Simulation summary

compound, symmetry, case, theory, remark, result, observed
LaNiSi2, Cmcm, (131) surface, r²SCAN, "on (131), C next to La and Ni, H to La, Ni and Si", CH4 dissociated-state energy with the fragments next to each other (r2SCAN meta-GGA) 0.09 eV, -
Ba3CaMgSi2N6, P-1, -, HSE, -, theoretical direct gap Eg^dir 2.96 eV; theoretical band gap with SOC 2.82 eV, -
In8Ga3N11, P21, -, DD-RSH-CAM with spin-orbit coupling, -, theoretical DD-RSH-CAM Eg(min. direct) − Eg(fundamental) 0.00 eV, -
B1 barium oxide, -, -, "HSE06 with spin-orbit coupling where it matters, over all directions", -, me* 0.50 mₑ, "BaO (phase not stated): electron mass 0.59 m_e (600 K, Hall mobility)"
AuInTe2, P-4m2, -, r²SCAN, -, formation enthalpy -0.3 eV per atom, -
MgBe12C5N2, I-4m2, hydrogen interstitial (H(i)), "r²SCAN+rVV10, against HSE06's band edges", -, "depth of the defect's deepest level from the nearer band edge 0.93 eV; EC − ED 1.39 eV; acceptor ionisation energy (EA − EV) 0.93 eV; ΔE_form(H_i, q = +1) at the VBM 1.52 eV", -
LuNi4Sn, F-43m, "(100) surface, no spin", r²SCAN, -, surface energy σ 1.7 J m⁻², -
SrPb2TeSe2, P-3m1, (01-13) face, r²SCAN+rVV10, -, surface energy σ 0.5 J m⁻², -
BaSrAlNbO6, F-43m, (110) face, r²SCAN, -, surface energy σ 1.3 J m⁻², -
K2Ba3O4, R-3m, -, r²SCAN, -, calculated density 4.78 g/cm^3; signed distance to the hull of all other phases (positive above) 29 meV/atom; cohesive energy per atom 4.33 eV per atom, -
ZnBe4Se5, Cmc21, -, r²SCAN+rVV10, -, formation enthalpy -0.9 eV per atom, -
MgBeF4, Cmcm, -, HSE, -, theoretical direct gap Eg^dir 9.66 eV, -